Computed values

Calculations on HfCl4 adsorbed on a full inhibitor layer of (dimethylamino)dimethyl(octyl)silane (bound by SiMe2(nOct)(NMe2) → SiC12H28N* + ½ H2; 1.3 per nm²), less one molecule per cell, on clean Cu(111) (surface cell area 1.48 nm²) with r2SCAN+rVV10 yield a shortest Cl–Cu distance between the molecule and the surface (Cl in the molecule, Cu in the surface) of 2.41 Å, a shortest Hf–Cu distance between the molecule and the surface (Hf in the molecule, Cu in the surface) of 2.69 Å, a vertical distance of the precursor's Hf above the undisturbed layer's highest heavy atom of -2.3 Å and a Q_Bader(adsorbate) of -0.33 e.